DFT results

compound & system & theory & remark & result \\
\hline
HfO$_{2}$ with an interfacial layer of SiO$_{2}$ on Si$_{0.5}$Ge$_{0.5}$(001) strained to match silicon & Si dangling bond (backed by one Ge, one O and one Si) with added F (charge 0; 0.2 Å into the Si0.5Ge0.5 from the Si0.5Ge0.5/SiO2 interface at the channel's upper face; nearest its centre are F at 0.8 Å, Si at 0.8 Å and O at 2.1 Å) in a stack & PBEsol on HSE06 geometries & atoms' shifts narrowly missed their lab check; one small model of the interface; the alloy is an ordered stand-in & defect-induced initial-state Si 2p core-level shift for one atom 3.5 Å from the defect center -0.06 eV; defect-induced initial-state O 1s core-level shift for one atom 3.6 Å from the defect center -0.01 eV; defect-induced initial-state Si 2p core-level shift for one atom 3.6 Å from the defect center -0.05 eV; defect-induced initial-state Si 2p core-level shift for one atom 3.7 Å from the defect center 0.09 eV; defect-induced initial-state O 1s core-level shift for one atom 3.7 Å from the defect center -0.01 eV; defect-induced initial-state Si 2p core-level shift for one atom 3.8 Å from the defect center 0.03 eV \\
nitrided SiO$_{2}$/Si(001) & regular Si-Si bond with added N (charge -1; 1.0 Å into the Si from the interface; nearest its centre are N at 0.5 Å, Si at 1.6 Å and Si at 1.6 Å) in a stack & PBEsol on HSE06 geometries & atoms' shifts narrowly missed their lab check; one small model of the interface & change in Si 2p binding energy on introducing the defect (initial-state model, single atom, higher in value of 2 kinds of site 3.0 Å from the defect centre) -0.49 eV; defect-induced initial-state O 1s core-level shift for one atom 3.0 Å from the defect center -1.43 eV; initial-state contribution to the defect-induced Si 2p binding-energy shift ΔE$_{B}$ of an individual atom 3.2 Å from the defect center (algebraically lower of 2 distinct shifts at that distance) -0.42 eV; change in Si 2p binding energy on introducing the defect (initial-state model, single atom, higher in value of 2 kinds of site 3.2 Å from the defect centre) -0.21 eV; defect-induced initial-state N 1s core-level shift for one atom 3.4 Å from the defect center -0.82 eV; initial-state contribution to the defect-induced Si 2p binding-energy shift ΔE$_{B}$ of an individual atom 3.4 Å from the defect center (algebraically lower of 2 distinct shifts at that distance) -0.98 eV \\
SiO2 on the polar faces of GaN & O vacancy (charge +2; 1.7 Å into the amorphous SiO2 from the interface at the N face (000-1) of GaN; nearest its centre are O at 0.8 Å, Si at 1.5 Å and Ga at 1.8 Å) in a stack & PBEsol on HSE06 geometries & atoms' shifts narrowly missed their lab check; one small model of the interface; atoms move off their sites & defect-induced initial-state Si 2p core-level shift for one atom 3.5 Å from the defect center 1.18 eV; defect-induced initial-state N 1s core-level shift for one atom 3.5 Å from the defect center 1.22 eV; defect-induced initial-state Si 2p core-level shift for one atom 3.6 Å from the defect center 1.60 eV; defect-induced initial-state O 1s core-level shift for one atom 3.7 Å from the defect center 1.31 eV; defect-induced initial-state Si 2p core-level shift for one atom 3.7 Å from the defect center 1.11 eV \\
SiO$_{2}$ on the (001) surface of Si$_{0.75}$Ge$_{0.25}$ constrained in plane to the silicon lattice & Ge vacancy (charge -2; 7.7 Å into the Si0.75Ge0.25 from the interface; nearest its centre are Si at 1.2 Å, Ge at 2.1 Å and Si at 2.1 Å) in a stack & PBEsol on HSE06 geometries & atoms' shifts narrowly missed their lab check; one small model of the interface; the alloy is an ordered stand-in & defect-induced initial-state Si 2p core-level shift for one atom 1.2 Å from the defect center 0.40 eV; defect-induced initial-state Ge 2p core-level shift for one atom 2.1 Å from the defect center -0.84 eV; initial-state contribution to the defect-induced Si 2p binding-energy shift ΔE$_{B}$ of an individual atom 2.1 Å from the defect center (algebraically lower of 2 distinct shifts at that distance) -0.65 eV; change in Si 2p binding energy on introducing the defect (initial-state model, single atom, higher in value of 2 kinds of site 2.1 Å from the defect centre) -0.56 eV; initial-state ΔBE(Si 2p) due to the defect (single atom, 3rd highest ΔBE of 3 site types 3.5 Å from defect center) -0.61 eV; initial-state Si 2p core-electron binding energy shift (ΔCEBE) induced by the defect on one atom lying 3.5 Å from its centre, the 2nd of 3 classes at that radius from highest to lowest value -0.55 eV \\
TaN(001)/a-SiO$_{2}$/TaN(001) (+4.0 O/nm²) & O vacancy (3.9 Å into the amorphous SiO2 from the electrode's outer plane; nearest its centre are Si at 1.2 Å, Si at 1.5 Å and O at 2.4 Å) in a stack & PBEsol on r²SCAN geometries & atoms' shifts narrowly missed their lab check; one small model of the interface & defect-induced initial-state Si 2p core-level shift for one atom 1.2 Å from the defect center -0.15 eV; defect-induced initial-state Si 2p core-level shift for one atom 1.5 Å from the defect center 0.03 eV; defect-induced initial-state O 1s core-level shift for one atom 2.4 Å from the defect center -0.09 eV; ground-state (initial-state) O 1s binding-energy shift due to the defect, averaged over 2 atoms 2.5 Å from the defect's centre, 3rd highest in value of the 3 sorts at that distance -0.04 eV; initial-state O 1s core-electron binding energy shift (ΔCEBE) induced by the defect on one atom lying 2.5 Å from its centre, the 2nd of 3 classes at that radius from highest to lowest value 0.19 eV; initial-state O 1s core-level shift (CLS) in binding energy due to the defect for a single atom at 2.5 Å from its centre (highest in value of 3 inequivalent sites there) 0.26 eV \\
orthorhombic Hf$_{0.5}$Zr$_{0.5}$O$_{2}$(100) film on an amorphous SiO$_{2}$ substrate & O vacancy with added 2 H (charge 0; 0.3 Å into the amorphous SiO2 from the interface; nearest its centre are H at 1.4 Å, O at 1.5 Å and O at 1.8 Å) in a stack & PBEsol on HSE06 geometries & atoms' shifts narrowly missed their lab check; one small model of the interface; the alloy is an ordered stand-in; atoms move off their sites & defect-induced initial-state Si 2p core-level shift for one atom 2.9 Å from the defect center 0.06 eV; defect-induced initial-state Zr 3d core-level shift for one atom 3.0 Å from the defect center -0.04 eV; initial-state contribution to the defect-induced O 1s binding-energy shift ΔE$_{B}$ of an individual atom 3.3 Å from the defect center (algebraically lower of 2 distinct shifts at that distance) 0.04 eV; change in O 1s binding energy on introducing the defect (initial-state model, single atom, higher in value of 2 kinds of site 3.3 Å from the defect centre) 2.12 eV; defect-induced initial-state O 1s binding-energy shift averaged over 2 atoms 3.4 Å from the defect center 0.13 eV; defect-induced initial-state O 1s core-level shift for one atom 3.8 Å from the defect center 0.00 eV \\
SiO$_{2}$/4H-SiC stack with (0001) and (000-1) interfaces & Si dangling bond (backed by three C) with B in place of the Si (charge 0; 1.2 Å into the 4H-SiC from the interface at the Si face (0001) of 4H-SiC; nearest its centre are B at 0.0 Å, C at 1.6 Å and C at 1.6 Å) in a stack & PBEsol on HSE06 geometries & atoms' shifts narrowly missed their lab check; one small model of the interface & change in Si 2p binding energy on introducing the defect (initial-state model, single atom, higher in value of 2 kinds of site 3.0 Å from the defect centre) 0.02 eV; defect-induced initial-state Si 2p binding-energy shift averaged over 2 atoms 3.1 Å from the defect center 0.03 eV; defect-induced initial-state C 1s binding-energy shift averaged over 3 atoms 3.2 Å from the defect center -0.01 eV; defect-induced initial-state Si 2p core-level shift for one atom 3.3 Å from the defect center 0.09 eV; defect-induced initial-state O 1s core-level shift for one atom 3.4 Å from the defect center -0.09 eV \\
HfO$_{2}$/SiO$_{2}$/Si(001) & O vacancy (charge 0; 0.5 Å into the amorphous SiO2 from the SiO2/HfO2 interface nearest the channel's upper face; nearest its centre are Si at 1.5 Å, O at 2.0 Å and Hf at 2.0 Å) in a stack & PBEsol on HSE06 geometries & atoms' shifts narrowly missed their lab check; one small model of the interface & defect-induced initial-state Si 2p core-level shift for one atom 1.5 Å from the defect center -1.20 eV; defect-induced initial-state O 1s core-level shift for one atom 2.0 Å from the defect center 0.58 eV; defect-induced initial-state Hf 4f core-level shift for one atom 2.0 Å from the defect center -0.22 eV; defect-induced initial-state O 1s core-level shift for one atom 2.2 Å from the defect center -0.45 eV; defect-induced initial-state O 1s core-level shift for one atom 2.6 Å from the defect center 0.39 eV; defect-induced initial-state O 1s core-level shift for one atom 2.7 Å from the defect center 0.03 eV \\